Formula & Space group & Theory & B$_{0}$ [GPa] \\
\hline
SnZnSeTe & P4/mmm & PET-MAD-S 1.6 (machine-learned potential) & 53 \\
Hg2Zn4Se3Te3 & P3m1 & GGA-PBEsol & 51 \\